Simulation summary

| crystal | symmetry | method | V/N [A^3/atom] |
|---|---|---|---|
| LiSbS | P21/m | DFT-LDA | 21.9 |
| Cd6Se4TeS | C222 | SevenNet-l3i5 (machine-learned potential) | 30.2 |